Calculated properties

* tetragonal Li4TaO5 (space group I4/m): DFT-r2SCAN imaginary dielectric function ε_2 (interband only) at 0.5 eV 14, imaginary dielectric function ε_2 (interband only) at 0.75 eV 11, imaginary dielectric function ε_2 (interband only) at 1 eV 7.9, imaginary dielectric function ε_2 (interband only) at 1.25 eV 4.5, imaginary dielectric function ε_2 (interband only) at 1.5 eV 2.3, imaginary dielectric function ε_2 (interband only) at 2 eV 0.64
* Ba3PtIn2 (space group C2/c): DFT-r2SCAN electric field gradient V_zz at In -10.1 ×10²¹ V/m², asymmetry parameter η of the In EFG tensor 0.31, abs(C_Q) for In 188 MHz, highest-frequency In NQR line 31.1 MHz
* orthorhombic InTe3 (space group Cmcm): r²SCAN+rVV10 bulk modulus B_0 40 GPa
* tetragonal Zr2NbRu5Si2 (space group P4/mbm): DFT-r2SCAN R at λ = 450 nm 56 %, R at λ = 550 nm 55 %, R at λ = 633 nm 54 %, R at λ = 650 nm 54 %